First-principles data

- gas-phase dissociative electron attachment e⁻ + Mo(O)Me → MoMe + O⁻: CCSD(T)//ωB97X-D3(BJ) (remark: not checked against measurements; some of this molecule's thresholds have a large triples correction) E_th (thermochemical, 0 K) 4.77 eV
- free-standing monolayer PdS2 (pentagonal): rev-vdW-DF2 calculated bandgap 1.30 eV
- silver (space group Fm-3m, cubic), aluminum on the silver sublattice at the γ_us configuration for (111) slip by 1/6[11-2]: PBEsol on r2SCAN geometries (remark: not checked against measurements) segregation energy at the site closest to the fault plane (negative = bound) -0.013 eV, E_seg at the most stable site near the fault, negative for binding 0.003 eV
- P4mm BaTiO₃(001) slab between two RuO₂-terminated SrRuO₃(001) electrodes held at the same potential, 17 cation planes thick, ending in BaO, cubic perovskite SrRuO3 strained to fit the film, abrupt single-domain model, with La in place of all the outermost cations at its top interface, polarized away from the top interface: r2SCAN+rVV10 (remark: not checked against measurements; sensitive to spin; a band edge is near the Fermi level in r2SCAN+rVV10, so carriers may spill into the film) out-of-plane electric field E_film (negative if opposed to the polarization P) -0.7 MV/cm
- LuNiC2 (space group Amm2): LAK (remark: not checked against measurements; the lattice has imaginary phonons at 295 K in one or more functionals) total Fermi surface area, summed over both spins 14.4 Å⁻², ⟨v_F⟩ 5.15 ×10⁵ m/s, density of states at the Fermi level 0.208 states/(eV atom)
- amorphous InGaZnO4 of low density (4.75 g/cm³), O atom (neighbours In at 2.12 Å (which has 5 O), In at 2.19 Å (5 O), In at 2.38 Å (5 O)), defect-free, quenched sample 3, 1 eV broadening, energy scale calibrated to ZnO's measured peak: r2SCAN with half a core hole (remark: not checked against measurements; a learned potential made the glass) O K-edge absorption cross section at the 1st of 2 peaks 1.23 Mb, σ_peak (O K-edge, 2nd of 2 peaks) 0.79 Mb
- Ca-doped tetragonal (P42/nmc) ZrO₂ with Ca on 3.12% of cation sites and compensating vacancies on 1.56% of O sites, epitaxial constraint: polar phase (001), biaxial strain -2%, orientation of lowest energy for this phase, 1 SQS, Zr₃₁CaO₆₃: r2SCAN+rVV10 (remark: this method missed its lab check) relative energy (polar Pca2_1 film = 0) 5.3 meV per formula unit
- adsorbed SiH₂I on Si-terminated NbSi₂(10-12): optB88-vdW//rev-vdW-DF2 (remark: the same calculation in rev-vdW-DF2 missed its lab check; a bond is so stretched that an adsorbate may be little more than its pieces) reaction energy to form it from the gases SiH₄, HI and H₂ -1.86 eV